DFT results

CdCl2 (cadmium chloride) in R-3m
functional: r²SCAN+D3(BJ)
lattice constant a: 3.840 Å
lattice constant c: 17.50 Å
density: 4.086 g/cm³
mean distance to the nearest neighbour: 2.639 Å
mean spacing of the layers: 5.833 Å
lab value: a = 3.846 Å (CdCl2 type), density 4.047 g/cm³ (298 K, specific gravity)

hexagonal WSi2 in P6222
functional: HSE06 hybrid DFT
calculated smallest direct gap: 1.200 eV

InAl2N3, slab model of the (11-20) surface, slab thickness of about 10 Å, indexed in the ordered cell, In atoms nearest the surface replaced with Y
functional: HSE06@PBE
calculated smallest direct gap: 2.516 eV

In2GaAs3(100) surface in Imm2, film thickness 4.3 Å
functional: DFT (PBE)
mean distance to the nearest neighbour: 2.509 Å
distance between the film's outermost nuclei: 2.697 Å
shortest distance between two atoms: 2.431 Å

K5Cl3Br2(11-20) surface in R-3m, film thickness 4.5 Å
functional: DFT (PBEsol)
electron affinity: 1.51 eV

Zr3Ta4C7 in C2/m
functional: AM05
density of states within about 0.4 eV of the Fermi level: 0.288 states/eV per atom

CuZnO2 in P3m1
functional: DFT-LDA
density of states within about 0.4 eV of the Fermi level: 0.705 states/eV per atom

MgZn2Te3 in Cm, neutral Te vacancy (site 1 of 6), 36-atom cell, from the pure elements
functional: optB88-vdW
remark: doubtful: it includes the strain energy of another functional's geometry
formation energy: 2.95 eV

NbVO5(010) surface in Cm, film thickness 9.2 Å
functional: DFT (PBEsol)
electron affinity: 5.02 eV

TiNbCN in P-1, neutral titanium monovacancy (V_Ti), supercell of 32 atoms
functional: r2SCAN meta-GGA
density of states within about 0.4 eV of the Fermi level: 0.298 states/eV per atom

Li3Ga2 in R-3m
functional: DFT (PBEsol)
density: 3.636 g/cm³

RhAl2 in Fm-3m, Si substituting for Al, 1 in 16
functional: r2SCAN meta-GGA
lattice constant a: 5.812 Å
mean distance from the doped site to its 4 nearest neighbours: 2.427 Å
change in volume per atom: -0.711 %

Na2MnN2(11-20) surface in P-3m1, film thickness 8.9 Å
functional: DFT-LDA
remark: doubtful: it includes the strain energy of another functional's geometry
surface energy: -0.05 J/m2

MgGeN2 (magnesium germanium nitride) in P3m1, (11-20)-oriented surface, film thickness 6.4 Å
functional: PBE+D3
remark: doubtful: it includes the strain energy of another functional's geometry
surface energy: 1.46 J/m2

Mn2Fe3 in Fmmm
functional: PET-OMat-S (machine-learned potential)
remark: without LO-TO splitting
highest zone-center phonon: 295 cm-1

Pb2HfSnO6 in Amm2
functional: DFT (PBE)
remark: doubtful
lattice constant c: 8.356 Å